First-principles data

compound & space group & system & functional & result \\
\hline
MgSSe(01-12) slab & R3m, rhombohedral & - & r²SCAN+rVV10 & surface energy σ 0.44 J/m2 \\
BiGa$_2$Sb(102) slab & I-42d, tetragonal & - & r²SCAN+rVV10 & surface energy σ 0.60 J/m2 \\
Al$_2$Be$_2$O$_5$ & Cm, monoclinic & temperature: 300 & r²SCAN & c-axis lattice thermal conductivity at 300 K from the Boltzmann transport equation with r2SCAN 17.13 W m⁻¹ K⁻¹ \\
silicon(II) sulfide & Cmc2$_1$, orthorhombic & - & r²SCAN+rVV10 & total magnetic moment per atom 0.00 μ_B/atom \\
Cd$_3$O$_8$Sb$_2$ & I4$_1$/a, tetragonal & temperature: 300 & Boltzmann equation in PET-MAD, on a structure that the potential relaxed and DFT didn't & isotropic average of the lattice thermal conductivity κ$_l$ at 300 K from MLP-based BTE calculations 1.53 W m⁻¹ K⁻¹; κ$_L$ along the highest-κ$_L$ direction (BTE, MLIP, 300 K) 1.56 W m⁻¹ K⁻¹; MLIP-BTE phonon thermal conductivity at 300 K, minimised over all directions 1.52 W m⁻¹ K⁻¹; max-to-min anisotropy ratio of the phonon thermal conductivity at 300 K from BTE calculations with a machine-learned force field 1.03; mean phonon thermal conductivity κ$_{ph}$ at 300 K for isotopically pure material (Boltzmann transport, machine-learned force field) 1.53 W m⁻¹ K⁻¹; average phonon linewidth-to-frequency ratio at 300 K from the Boltzmann transport equation with a machine-learned interatomic potential 4.20 % \\
IInPbTe & R3m, rhombohedral & - & r²SCAN+rVV10 & E$_{form}$ -0.47 eV/atom \\
H$_3$O$_3$PdSr$_4$(001) slab & I4mm, tetragonal & - & r²SCAN+rVV10 & surface energy σ 0.83 J/m2 \\
YMgAu2 & Fm-3m & (331) surface & r²SCAN & surface energy σ 1.10 J/m2 \\
AlNiSi & Ima2, orthorhombic & - & r²SCAN & E$_{form}$ -0.35 eV/atom \\
Cu2MgO4 & I41/amd & - & r²SCAN+U & lattice thermal conductivity along the a axis at 300 K from the Boltzmann transport equation with r2SCAN+U 34.23 W m⁻¹ K⁻¹; b-axis lattice thermal conductivity κ$_l$ at T = 300 K from Boltzmann transport theory at the r²SCAN+U level 34.23 W m⁻¹ K⁻¹; κ$_L$ along c at 300 K (r2SCAN+U, phonon BTE) 6.01 W m⁻¹ K⁻¹; largest principal value of the r2SCAN+U BTE lattice thermal conductivity tensor at 300 K 34.23 W m⁻¹ K⁻¹; Λ$_{50}$ (r2SCAN+U phonon BTE, 300 K) 47.6 nm; average κ$_L$ at 300 K without isotope scattering (r2SCAN+U, phonon BTE) 25.36 W m⁻¹ K⁻¹ \\
As$_8$Ge$_8$Ta$_7$W & P4mm, tetragonal & - & r²SCAN & modulus of elasticity in shear 104 GPa; E-modulus 257 GPa \\
scheelite-type barium molybdate(VI) & - & - & r²SCAN+U & total magnetic moment per atom 0.00 μ_B/atom \\
GeMn$_5$O$_{12}$ & Cmmm, orthorhombic & - & r²SCAN & E$_{form}$ -1.97 eV/atom \\
As$_2$HfTe$_2$Zr$_2$ & R-3m, rhombohedral & - & r²SCAN & E$_{form}$ -1.16 eV/atom \\
trifluoramine & R3c, rhombohedral & - & HSE06 & calculated E$_g$^dir 9.05 eV \\
Ag$_3$Mn & Cmmm, orthorhombic & - & r²SCAN & modulus of elasticity in shear 36 GPa; E-modulus 96 GPa \\